Simulation summary

Ir5Tl (space group Cmmm) by BLYP → density of states within about 0.2 eV of the Fermi level 1.284 states/eV per atom
Rh₄S₃OCl₄ (space group P3m1) by rVV10 → hole mass (harmonic mean over directions) 1.695 m_e, shear modulus (Hill average) 20.94 GPa, Young's modulus (Hill average) 53.97 GPa, elastic constant C11 130.1 GPa, elastic constant C12 37.33 GPa
YLuCu₂Te₄ (space group P2/m) by PBEsol → bulk modulus 48 GPa
CdIn₂GeO₆ (space group R3) by PBEsol (remark: doubtful) → hole mass (harmonic mean over directions) 1.944 m_e
Cs2RbWCl6 (space group Fm-3m) by PET-MAD-S 1.6 (machine-learned potential) → volume 32.9 Å³/atom
Sn2SSeTe2 (space group P3m1) by optB88-vdW (remark: without LO-TO splitting) → top optical phonon 241 cm-1
In₃Ga₃As₄Sb₂ (space group P3m1) by r2SCAN → volume 27.7 Å³/atom
Sr4Te3S (space group Pm-3m) by HSE06 → calculated band gap 2.64 eV
HgSe (space group C2) by r2SCAN+D3(BJ) → lattice constant a 7.476 Å, lattice constant b 4.319 Å, lattice constant c 9.808 Å, density 8.795 g/cm³, mean distance to the nearest neighbour 2.518 Å, mean distance from Se to its 2 nearest neighbours 2.518 Å; vs experiment: HgSe (zinc blende, F-43m): density = 8.11 g/cm³
half-Heusler MgPtSb by WC (remark: without LO-TO splitting) → top optical phonon 245 cm-1
B2SbAs (space group P-4m2) by LDA (remark: doubtful: it includes the strain energy of another functional's geometry) → energy of mixing from BAs and BSb in the F-43m structure 61.98 meV/atom
delafossite YCuO₂ (space group R3̄m), -1% (112̄0) biaxial strain by r2SCAN → energy relative to the unstrained cell 2.560 meV/atom, mean in-plane stress, positive in tension -2.696 GPa
WCo₂Ni (space group I4/mmm) by vdW-DF2 → volume 12.5 Å³/atom
Pb₄SSe₂Te (space group R3m), under 6 GPa by HSE06 (remark: without LO-TO splitting) → top optical phonon 224 cm-1
HfZrMo₂ (space group Fm3̄m) by SevenNet-0 (machine-learned potential) → volume 18.8 Å³/atom
SrNiF6 (space group R-3m), -1.5% biaxial strain in the (11-20) plane by r2SCAN → strain normal to the (11-20) plane 1.420 %
Na₃H₂F (space group Immm) by PET-MAD-S 1.6 (machine-learned potential) (remark: without LO-TO splitting) → top optical phonon 833 cm-1
In₂SiS (space group R3̄m) by r2SCAN (remark: without LO-TO splitting) → top optical phonon 252 cm-1
hcp Ag (space group P63/mmc), +2.25% shear strain between [11-20] and [0001] by SCC-DFTB (tight binding) → lowest optical phonon at the zone centre (negative if imaginary) 39.13 cm⁻¹
VPd3 (space group Fmmm) by optB86b-vdW → density of states within about 0.4 eV of the Fermi level 0.935 states/eV per atom, spin polarisation near the Fermi level 22.45 %, largest spin moment on one atom 0.508 μB
A-type Y₂O₃, +1.8% shear, axes [0001] and [112̄0] by r2SCAN+D3(BJ) → lowest optical phonon at the zone centre (negative if imaginary) 142.3 cm⁻¹, mean electronic relative permittivity 4.119, long-wavelength refractive index (mean over directions) 2.030; vs experiment: unstrained Y2O3 (Ia-3): electronic permittivity = 3.64, refractive index = 1.9 (at 1000 nm)
SrAg₄Zn (space group P6̄m2) by PET-OMat-S (machine-learned potential) → volume 21.9 Å³/atom
Au₂ZnSiTe₄ (space group I4̄) by SCAN (remark: doubtful: it includes the strain energy of another functional's geometry) → energy of formation -0.16 eV/atom
NbIrSn (space group F4̄3m), +1.6% (001) biaxial strain, out-of-plane dimension fixed by HSE06 → calculated band gap 1.28 eV